Computed values

compound; system; method; remark; energy of the transition state relative to the neutral dangling bond alone, H2 in the gas and an electron at the conduction edge of 4H-SiC [eV]
a Si dangling bond (backed by three C) near the interface of Al2O3 on 4H-SiC(0001); 0.9 Å into the 4H-SiC from interface 1, the Si face, (0001), of 4H-SiC against Al2O3, total charge -1, reaction: among the atoms of Si-H + H in a bond of the channel, a step that breaks C-H, Si-H, O-Al and Al-O and forms Si-C, Si-H, O-Al, Al-O, Al-H, Al-O, O-Al and Al-H; r²SCAN; "one path at one site in one model; a more direct path may be much lower; more than one step, with one saddle converged; not checked against measurements"; 2.49